Computed values

We ran hybrid DFT (HSE06) on BaPdCuGa2 in P4/nmm and found that its density of states within about 0.2 eV of the Fermi level is 0.381 states/eV per atom.

We ran SevenNet-0 (machine-learned potential) on half-Heusler TiNiGe in F-43m and found that its longitudinal speed of sound in a polycrystal is 5.373 km/s, its transverse speed of sound in a polycrystal is 2.267 km/s and its elastic Debye temperature is 307.6 K.

When Rb2Cd2SSe2 in C2/m is calculated with hybrid DFT (HSE06), the calculated widest gap near the Fermi level is 2.265 eV and the calculated gap between filled and empty levels is 2.265 eV.

When neutral V_Ru (site 3 of 4) in Ru4IrNiAl6 in P4mm (supercell size: 48 atoms) is calculated with MS0, the density of states within about 0.4 eV of the Fermi level is 0.489 states/eV per atom.